Simulation summary

gallium phosphide (GaP), phosphorus interstitial, charge 0, spin 1/2, about Cs symmetry, nucleus: P with 1 P at 2.10 Å and 1 Ga at 2.24 Å, part of the defect and with the most spin
functional: DD-PBE0 on HSE06 geometries
remark: the isotropic part lacks core polarization
isotropic ³¹P hyperfine coupling constant: 45.1 MHz
anisotropic part of the ³¹P hyperfine tensor, (A∥ − a_iso)/2: 185 MHz